formula  symmetry  theory  permittivity at 633 nm (ε1)  permittivity at 633 nm (ε2)
Ti3Zn5  I4/mmm  r²SCAN  0.39  22